r2SCAN on HSE06 geometries predicts that Au on Si's site next to interstitial H in diamond cubic Si [Fd-3m] (charge +1, spin 1/2, about C1 symmetry, nucleus: Si with 3 Si at 2.32 to 2.39 Å and 1 Au at 2.36 Å, 4.01 Å from the atom with the most spin) has a site spin magnetisation (Voronoi-cell integration) of 0.054 electrons.